First-principles data

Compound, Space group, System, Theory, Lowest zone-center optical phonon frequency (negative if imaginary) [cm-1]
As2 Bi2 Ga1 In3, P-4m2, in the In3GaAs2Sb2 lattice, GGA-PBE, 16.06